Simulation summary

[r2SCAN+rVV10] Fe3GeO4 (I-42m) (remark: not the ground state): net spin moment = 1.50 μ_B/atom